Sc3B5N8 (space group P3m1) by PBE+D3(BJ) -> ΔE_f -0.45 eV/atom
Ca3SSe2 (space group P-6m2) by PET-OMat-S+D3(BJ) (machine-learned potential) -> ΔE_f -2.10 eV/atom